Simulation summary

Task: estimate the HSEsol result for VW (space group Cmmm).
Answer: density of states within about 0.4 eV of the Fermi level 0.717 states/eV per atom and highest zone-centre vibration of the computed cell 322.1 cm⁻¹

Task: estimate the r2SCAN meta-GGA result for Hf4S5Te3 (space group P3m1).
Answer: density of states within about 0.4 eV of the Fermi level 0.234 states/eV per atom

Q: What does r2SCAN meta-GGA give for Ba6InGaO10 (space group I-42m) (+1.5% biaxial strain in the (001) plane)?
A: The density of states within about 0.4 eV of the Fermi level is 1.107 states/eV per atom, the energy relative to the unstrained cell is 2.651 meV/atom and the mean in-plane stress, positive in tension is 1.458 GPa.

Q: What does SOGGA give for MgMn2Zn4O7 (space group R3m) (at the lattice parameters of MgCd2Zn4O7)?
A: The density of states within about 0.4 eV of the Fermi level is 0.098 states/eV per atom, the spin polarisation near the Fermi level is 81.54 % and the largest spin moment on one atom is 4.339 μB.

Task: estimate the MS2 result for Ti3AsN2 (space group P63/mmc) (on the lattice of Ti3AuN2) (remark: doubtful: the average over energy may be far from the value at the Fermi level itself, and can even change the other way).
Answer: density of states within about 0.4 eV of the Fermi level 0.611 states/eV per atom

Task: estimate the AM05 result for HfWO4 (space group I41md).
Answer: density of states within about 0.4 eV of the Fermi level 0.379 states/eV per atom

Task: estimate the DFT (PBEsol) result for TiSi4TaC6 (space group P3m1) ((10-10)-plane biaxial strain: +2.4%, cell clamped out of plane) (remark: doubtful: the average over energy may be far from the value at the Fermi level itself, and can even change the other way).
Answer: density of states within about 0.4 eV of the Fermi level 0.186 states/eV per atom

Q: What does DFT-LDA give for NiPt2Rh (space group P4/mmm)?
A: The density of states within about 0.4 eV of the Fermi level is 1.553 states/eV per atom, the spin polarisation near the Fermi level is -18.84 % and the largest spin moment on one atom is 0.657 μB.

Q: What does vdW-DF-C09 give for FeIr3 (space group P4/mmm) ((001)-plane biaxial strain: +2.25%, cell clamped out of plane)?
A: The density of states within about 0.4 eV of the Fermi level is 1.109 states/eV per atom and the largest spin moment on one atom is 2.510 μB.

Q: What does mBEEF give for Pd4Se3S5 (space group P3m1)?
A: The density of states within about 0.4 eV of the Fermi level is 0.306 states/eV per atom.

Q: What does SG4 give for Sc6As2PSe3 (space group C2/m)?
A: The density of states within about 0.4 eV of the Fermi level is 0.388 states/eV per atom and the energy of mixing from Sc2AsSe and Sc2PSe in the P4/mmm structure is -1.458 meV/atom.

Task: estimate the r2SCAN meta-GGA result for Ti3RhCo2 (space group P4/mmm).
Answer: density of states within about 0.4 eV of the Fermi level 0.791 states/eV per atom and spin polarisation near the Fermi level 44.17 %

Q: What does HSE12s give for CaLaRu4P4 (space group Cmmm)?
A: The density of states within about 0.4 eV of the Fermi level is 0.280 states/eV per atom, the shear modulus (Hill average) is 69.40 GPa, the Young's modulus (Hill average) is 164.4 GPa, the highest zone-centre vibration of the computed cell is 422.7 cm⁻¹, the energy of mixing from CaRu2P2 and LaRu2P2 in the I4/mmm structure is 8.826 meV/atom and the Poisson's ratio (Hill average) is 0.185.

Q: What does r2SCAN+rVV10 give for TaSn3S5Se3 (space group Pm) (at the lattice parameters of VSn3S5Se3)?
A: The density of states within about 0.4 eV of the Fermi level is 0.165 states/eV per atom.

Task: estimate the r2SCAN meta-GGA result for alpha-ZrSi.
Answer: density of states within about 0.4 eV of the Fermi level 0.292 states/eV per atom

Q: What does rMS-RPBEl give for Ru2AlSn (space group P4/mmm)?
A: The density of states within about 0.4 eV of the Fermi level is 0.475 states/eV per atom.

Q: What does r2SCAN meta-GGA give for HfZrSn2Te8 (space group I-4m2)?
A: The density of states within about 0.4 eV of the Fermi level is 0.365 states/eV per atom.

Task: estimate the SCAN+rVV10 result for Mg2ScWO6 (space group R3).
Answer: density of states within about 0.4 eV of the Fermi level 0.548 states/eV per atom

Q: What does DFT (PBEsol) give for Ti2MoNi (space group Cmmm) (remark: doubtful: it relaxed to a cell whose proportions differ from the given one's by over 8%)?
A: The density of states within about 0.4 eV of the Fermi level is 0.920 states/eV per atom and the highest zone-centre vibration of the computed cell is 310.8 cm⁻¹.

Task: estimate the DFT (PBEsol) result for InAlTe2 (space group C2/m).
Answer: density of states within about 0.4 eV of the Fermi level 0.312 states/eV per atom and highest zone-centre vibration of the computed cell 253.8 cm⁻¹

Task: estimate the AM05 result for HfInN2 (space group P4/mmm).
Answer: density of states within about 0.4 eV of the Fermi level 0.274 states/eV per atom and highest zone-centre vibration of the computed cell 500.2 cm⁻¹

Task: estimate the DFT (PBEsol) result for Mn2AlIn3 (space group Fmmm).
Answer: density of states within about 0.4 eV of the Fermi level 0.638 states/eV per atom, spin polarisation near the Fermi level -20.21 %, shear modulus (Hill average) 54.65 GPa, Young's modulus (Hill average) 135.1 GPa, highest zone-centre vibration of the computed cell 303.0 cm⁻¹ and largest spin moment on one atom 2.167 μB

Task: estimate the r2SCAN+D3(BJ) result for Ca3InO (space group Pm-3m).
Answer: density of states within about 0.4 eV of the Fermi level 0.504 states/eV per atom

Task: estimate the rVV10 result for Zr3Sc3Ru2Pd4 (space group I4/mmm) ((110) biaxial strain, ε = +1.6%).
Answer: density of states within about 0.4 eV of the Fermi level 0.747 states/eV per atom and mean in-plane stress, positive in tension 3.304 GPa